Calculated properties

Formula & Symmetry & Case & Theory & Result \\
\hline
ordered HfTe$_{0.5}$Se$_{1.5}$ & P$\bar{3}$m1 & Nb incorporated on the Hf sublattice (next to 4 Se and 2 Te), 25% Nb doping & PBE+D3(BJ) & density of states within about 0.4 eV of the Fermi energy 0.333 states/eV per atom \\
ordered Ba$_{0.5}$Ca$_{0.5}$Cd$_2$Sb$_2$ & P2/m & Ga incorporated on the Cd sublattice (7-fold site), 12.5% Ga doping & RPBE & density of states within about 0.4 eV of the Fermi energy 0.138 states/eV per atom \\
NiCoO$_2$ & R$\bar{3}$m & Cu incorporated on the Co sublattice, substituted fraction x = 1/7 & DFT-PBEsol & density of states within about 0.4 eV of the Fermi energy 0.747 states/eV per atom; spin polarization near the Fermi level -7.60 %; total magnetization of the cell 1.841 μ_B; maximum local spin moment 0.490 μ_B \\
BiInH6 & P4/mmm & - & DFT (LDA) & density of states within about 0.4 eV of the Fermi energy 0.110 states/eV per atom \\